Within DD-RSH-CAM, Mg_Nb in ferroelectric LiNbO₃ in R3c is found to have a (2+/+) level relative to the valence band maximum of 1.95 eV, a (2+/+) level's depth below the conduction band minimum of 4.35 eV, a (+/0) level relative to the valence band maximum of 2.57 eV, a donor ionization energy (+/0) of 3.72 eV, a (0/3-) level relative to the valence band maximum of 2.67 eV and a (0/3-) level's depth below the conduction band minimum of 3.62 eV.
Coᵢ in monoclinic HfO₂ in P2₁/c (total magnetization (μB): 1 for q = 0, 0 for q = -1) was studied in HISS (remark: this method missed its lab check), where its acceptor ionization energy (0/-) equals 6.03 eV and its (0/-) level's depth below the conduction band minimum equals 0.54 eV.
Si_O in polar orthorhombic ZrO₂ (Wyckoff 4a site, coordinated by 3 Zr and 1 O, mean neighbour distance 2.23 Å) was studied in r²SCAN with HSE06 band edges (remark: the host's gap may be too narrow), where its (4+/2+) level relative to the valence band maximum equals 3.41 eV, its (4+/2+) level's depth below the conduction band minimum equals 2.09 eV, its (0/2-) level relative to the valence band maximum equals 4.45 eV and its (0/2-) level's depth below the conduction band minimum equals 1.05 eV.
Within r2SCAN, the O_P–V_Ga center in zinc-blende GaP (lowest formation energy configuration for each q) (remark: not checked against measurements) is found to have an acceptor ionization energy (0/-) of 0.34 eV, a pressure coefficient of ε(0/-1) − EV of -15 meV/GPa and a pressure coefficient of the energy separation from the (0/-1) level up to the CBM of -4 meV/GPa.
The V_N–V_Si center in orthorhombic Si₂N₂O in Cmc2₁ (lowest formation energy configuration for each q) was studied in DD-r²SCAN (remark: not checked against measurements), where its (+/0) level relative to the valence band maximum equals 1.78 eV, its pressure coefficient of ε(+1/0) − EV equals 1 meV/GPa and its pressure coefficient of the energy separation from the (+1/0) level up to the CBM equals 62 meV/GPa.
Within DD-RSH-CAM, Ni on W's site in 2H-WS2 in P63/mmc (remark: less sure for a partly filled d or f shell; a lower state may be missing; this method missed its lab check) is found to have an acceptor ionization energy (0/-) of 0.44 eV, a (0/-) level's depth below the conduction band minimum of 1.18 eV, a (-/2-) level relative to the valence band maximum of 1.19 eV and a (-/2-) level's depth below the conduction band minimum of 0.43 eV.
Within DD-RSH-CAM, Cu_Cd in wurtzite CdS (remark: a charge may not be stable; less sure for a partly filled d or f shell; a lower state may be missing; this method missed its lab check) is found to have an acceptor ionization energy (0/-) of 2.30 eV and a (0/-) level's depth below the conduction band minimum of 0.51 eV. Experimentally, CdS (P63mc) has a defect level above the valence band of 1100 meV (for Cu, acceptor) and a defect level above the valence band of 1 eV (for Cu, acceptor).
Within HSE06, Ir on Pt's site beside a vacancy of Se in free-standing monolayer 1T-PtSe2 (remark: such values missed their lab check) is found to have a (+/0) level relative to the valence band maximum of 0.24 eV, a donor ionization energy (+/0) of 1.74 eV, an ε(+1/0) − E_vac of -5.90 eV, an acceptor ionization energy (0/-) of 1.18 eV, a (0/-) level's depth below the conduction band minimum of 0.80 eV and an ε(0/-1) − E_vac of -4.96 eV.
Within dielectric-dependent range-separated hybrid r²SCAN, single In adatom on a freestanding 1T-SnS₂ monolayer (remark: a shallow level, mostly set by the cell's size; depends on the cell's size; such values missed their lab check) is found to have a (+/0) level relative to the valence band maximum of 2.64 eV, a donor ionization energy (+/0) of 0.95 eV and an ε(+1/0) − E_vac of -5.39 eV.
Na_Al in alpha-Al₂O₃ (lowest formation energy configuration for each q) was studied in HSE06 (remark: not checked against measurements), where its (-/2-) level relative to the valence band maximum equals 1.53 eV, its pressure coefficient of ε(-1/-2) − EV equals 3 meV/GPa and its pressure coefficient of the energy separation from the (-1/-2) level up to the CBM equals 48 meV/GPa.
Within DD-PBE0 on r²SCAN geometries, copper interstitial in amorphous Al₃O₃N (most stable site in each amorphous cell, cell-averaged) (remark: not checked against measurements; a learned potential made the glass; a charge between them is left out, as it didn't stay on the guest) is found to have a (+/-) level relative to the valence band maximum of 4.52 eV.
Arᵢ in wurtzite AlN was studied in G₀W₀@r²SCAN + r²SCAN relaxation energies (remark: the carriers may be the host's own; a lower state may be missing; not converged with the cell's size; the host's gap may be too narrow; not checked against measurements), where its (+/0) level relative to the valence band maximum equals 1.81 eV.
Within rev-vdW-DF2, Pt interstitial within a freestanding 1T-PtS₂ monolayer (remark: the same atoms are lower as another defect; such values missed their lab check) is found to have a (+/0) level relative to the valence band maximum of 0.25 eV, a donor ionization energy (+/0) of 1.51 eV, an ε(+1/0) − E_vac of -6.31 eV, an acceptor ionization energy (0/-) of 1.75 eV, a (0/-) level's depth below the conduction band minimum of 0.02 eV and an ε(0/-1) − E_vac of -4.82 eV.
Zr on In's site in bixbyite In2O3 in Ia-3 (on the 24d site with 6 O neighbours at a mean 2.19 Å) was studied in DD-RSH-CAM + a hydrogenic model with r²SCAN's band mass (remark: less sure for a partly filled d or f shell; the host's gap may be too wide; this method missed its lab check), where its (+/0) level relative to the valence band maximum equals 3.65 eV and its donor ionization energy (+/0) equals 0.03 eV.
La_Mo in molybdenite (MoS₂) in P6₃/mmc was studied in G₀W₀@r²SCAN + r²SCAN+rVV10 relaxation energies (remark: not converged with the cell's size; less sure for a partly filled d or f shell; a charge may not be stable; not checked against measurements), where its (2-/3-) level relative to the valence band maximum equals 1.40 eV.
an extra Al atom in amorphous sp²-bonded BN (mean over cells' lowest sites) was studied in PBEsol on r²SCAN geometries (remark: not checked against measurements; the glass is a bond-switching model; a charge between them is left out, as it didn't stay on the guest; inside a band), where its (3+/+) level relative to the valence band maximum equals -0.81 eV.
Na on Ga's site in wurtzite GaN in P63mc (net spin 1 μB at charge -1 and 0 μB at charge -2) was studied in HISS (remark: this method missed its lab check), where its (-/2-) level relative to the valence band maximum equals 1.66 eV and its (-/2-) level's depth below the conduction band minimum equals 2.40 eV.
Within DD-RSH-CAM, interstitial W in ferroelectric LiTaO3 in R3c (remark: a lower state may be missing; spin-orbit coupling matters here, and is left out; less sure for a partly filled d or f shell; the guest may have taken a host atom's site; this method missed its lab check) is found to have a (5+/4+) level relative to the valence band maximum of 4.04 eV, a (5+/4+) level's depth below the conduction band minimum of 2.58 eV, a (4+/3+) level relative to the valence band maximum of 4.54 eV, a (4+/3+) level's depth below the conduction band minimum of 2.08 eV, a (3+/2+) level relative to the valence band maximum of 5.13 eV and a (3+/2+) level's depth below the conduction band minimum of 1.49 eV.
Within HSE06, substrate-free 1L 2H-MoTe₂ with one Cl adatom (remark: such values missed their lab check) is found to have a (+/0) level relative to the valence band maximum of 0.38 eV, a donor ionization energy (+/0) of 1.19 eV, an ε(+1/0) − E_vac of -4.83 eV, an acceptor ionization energy (0/-) of 0.60 eV, a (0/-) level's depth below the conduction band minimum of 0.97 eV and an ε(0/-1) − E_vac of -4.62 eV.
Gd_C in cubic C in Fd3̄m was studied in HSE06 (remark: not converged with the cell's size; the host's gap may be too narrow; not checked against measurements; 4f levels left out), where its (2+/+) level relative to the valence band maximum equals 0.30 eV, its (2+/+) level's depth below the conduction band minimum equals 4.99 eV, its (+/0) level relative to the valence band maximum equals 1.12 eV, its donor ionization energy (+/0) equals 4.18 eV, its acceptor ionization energy (0/-) equals 2.28 eV and its (0/-) level's depth below the conduction band minimum equals 3.01 eV.
Clᵢ in monoclinic As₂Se₃ in C2/m was studied in r²SCAN+rVV10 with HSE06 band edges (remark: a lower state may be missing; not converged with the cell's size; this method missed its lab check), where its (+/-) level relative to the valence band maximum equals 0.54 eV and its (+/-) level's depth below the conduction band minimum equals 0.52 eV.
As_Ge in rutile GeO₂ in P4₂/mnm (lowest formation energy configuration for each q) was studied in DD-r²SCAN (remark: not checked against measurements), where its (+/-) level relative to the valence band maximum equals 4.58 eV, its pressure coefficient of ε(+1/-1) − EV equals 36 meV/GPa and its pressure coefficient of the energy separation from the (+1/-1) level up to the CBM equals 16 meV/GPa.
N_Se defect in a free-standing 2H-WSe₂ monolayer was studied in HSE06 (remark: such values missed their lab check), where its (+/0) level relative to the valence band maximum equals -0.20 eV, its donor ionization energy (+/0) equals 2.28 eV, its ε(+1/0) − E_vac equals -5.67 eV, its acceptor ionization energy (0/-) equals 0.83 eV, its (0/-) level's depth below the conduction band minimum equals 1.25 eV and its ε(0/-1) − E_vac equals -4.65 eV.
Within HSE06, substitutional Au on the S site in freestanding 1T-HfS₂ monolayer (remark: a shallow level, mostly set by the cell's size; depends on the cell's size; such values missed their lab check) is found to have a (+/0) level relative to the valence band maximum of 1.93 eV, a donor ionization energy (+/0) of 0.25 eV and an ε(+1/0) − E_vac of -5.13 eV.
N_S in sphalerite (ZnS) (lowest formation energy configuration for each q) was studied in r2SCAN (remark: one charge would lose its carrier to a band; not checked against measurements), where its acceptor ionization energy (0/-) equals -0.16 eV, its pressure coefficient of ε(0/-1) − EV equals -57 meV/GPa and its pressure coefficient of the energy separation from the (0/-1) level up to the CBM equals 115 meV/GPa.
Pdᵢ in alpha-Si₃N₄ was studied in HSE06 (remark: a lower state may be missing; less sure for a partly filled d or f shell; a charge may not be stable; the host's gap may be too narrow; this method missed its lab check), where its (2+/+) level relative to the valence band maximum equals 0.27 eV and its (2+/+) level's depth below the conduction band minimum equals 5.86 eV.
Interstitial Zn in alpha-As2Te3 in C2/m was studied in HSE06 (remark: a lower state may be missing; spin-orbit coupling matters here, and is left out; this method missed its lab check), where its (2+/0) level relative to the valence band maximum equals 0.42 eV and its (2+/0) level's depth below the conduction band minimum equals 0.34 eV.
Within r²SCAN+rVV10 + spin-orbit coupling, Mn on Mo's site in free-standing monolayer 2H-MoSe2 (remark: such values missed their lab check) is found to have a (-/2-) level relative to the valence band maximum of 1.98 eV, a (-/2-) level's depth below the conduction band minimum of -0.52 eV and an ε(-1/-2) − E_vac of -3.50 eV.
V_O in cubic Y₂O₃ in Ia3̄ (total magnetization (μB): 0 for q = 0, 1 for q = -1) was studied in HISS (remark: this method missed its lab check), where its acceptor ionization energy (0/-) equals 6.10 eV and its (0/-) level's depth below the conduction band minimum equals 0.32 eV.
Ga on Be's site in wurtzite BeO in P63mc was studied in HSE06 (remark: the host's gap may be too narrow; this method missed its lab check), where its (+/-) level relative to the valence band maximum equals 7.00 eV, its (+/-) level's depth below the conduction band minimum equals 2.56 eV, its (-/3-) level relative to the valence band maximum equals 8.69 eV and its (-/3-) level's depth below the conduction band minimum equals 0.87 eV.
Within DD-RSH-CAM, C_In in cubic ordered In₀.₇₅Al₀.₂₅As in P4̄3m (chemically ordered alloy) (remark: spin-orbit coupling matters here, and is left out; this method missed its lab check) is found to have a (+/0) level relative to the valence band maximum of 1.10 eV and a donor ionization energy (+/0) of 0.05 eV.
Within HSE06, Cl on Si's site in diamond cubic Si in Fd-3m (in its lowest form at each charge) (remark: the spin is unsure) is found to have a (+/0) level relative to the valence band maximum of 0.76 eV, a pressure coefficient of ε(+1/0) − EV of 9 meV/GPa and a pressure coefficient of the energy separation from the (+1/0) level up to the CBM of -26 meV/GPa.